Simulation summary

amorphous Ge–As–S (29 at.% Ge, 16 at.% As and 55 at.% S) was studied in r²SCAN+rVV10 (remark: a learned potential made the glass), where its mass per unit volume equals 3.219 g/cm^3, its E-modulus equals 22.554 GPa, its mean coordination number equals 2.700, its average bond distance equals 2.291 angstrom and its energy of formation ΔEf equals -0.188 eV atom⁻¹.
Within r²SCAN+rVV10, amorphous Zr-La-O-N (cation ratio Zr:La = 85:15, N/(N+O) = 0.2) (remark: a learned potential made the glass; this method failed its lab check; its conductivities tend to be low) is found to have a κAF at 300 K of 0.918 W/mK and a thermal diffusivity at 300 K of 0.388 mm²/s.
Within DFT-HSE06, an As_Ta center in amorphous tantalum-oxygen (28.6 at.% Ta and 71.4 at.% O) (remark: this method missed its lab check; a learned potential made the glass) is found to have a trap level σ over sites (vertical transition +1 → 0, energies from Ev) of 0.23 eV, a trap level σ over sites (vertical transition -1 → 0, energies from Ev) of 0.54 eV, a trap level σ over sites (vertical transition -1 → -2, energies from Ev) of 0.41 eV and a trap level σ over sites (vertical transition -2 → -1, energies from Ev) of 0.36 eV.
amorphous indium zinc tin oxide (In0.61Zn0.28Sn0.11O1.415) was studied in r²SCAN+rVV10 (remark: a learned potential made the glass), where its cv (harmonic, 100 K) equals 0.178 kJ/(kg K), its cv (harmonic, 150 K) equals 0.256 kJ/(kg K), its cv (harmonic, 200 K) equals 0.315 kJ/(kg K), its cv (harmonic, 250 K) equals 0.357 kJ/(kg K), its cv (harmonic, 300 K) equals 0.387 kJ/(kg K) and its cv (harmonic, 400 K) equals 0.424 kJ/(kg K).
amorphous Ge46Si17Se37 was studied in r²SCAN+rVV10 (remark: a learned potential made the glass), where its cv (harmonic, 100 K) equals 0.224 kJ/(kg K), its cv (harmonic, 150 K) equals 0.280 kJ/(kg K), its cv (harmonic, 200 K) equals 0.311 kJ/(kg K), its cv (harmonic, 250 K) equals 0.329 kJ/(kg K), its cv (harmonic, 300 K) equals 0.340 kJ/(kg K) and its cv (harmonic, 400 K) equals 0.352 kJ/(kg K).
amorphous Al0.54Y0.24Si0.17B0.05Ox was studied in r²SCAN+rVV10 (remark: a learned potential made the glass), where its volumetric mass density equals 3.54 g/cm^3.
amorphous Si–Se (21 at.% Si and 79 at.% Se) was studied in r²SCAN+rVV10 (remark: a learned potential made the glass; this method failed its lab check; its conductivities tend to be low), where its κAF(100 K) equals 0.117 W/mK, its κAF(150 K) equals 0.126 W/mK, its κAF(200 K) equals 0.131 W/mK, its κAF(250 K) equals 0.134 W/mK, its κAF(400 K) equals 0.138 W/mK and its κAF(500 K) equals 0.140 W/mK.
amorphous lanthanum aluminum oxide (Al/(La+Al) = 0.16) was studied in r²SCAN+rVV10 (remark: a learned potential made the glass; this method failed its lab check; its conductivities tend to be low), where its κAF at 300 K equals 0.707 W/mK and its thermal diffusivity at 300 K equals 0.341 mm²/s.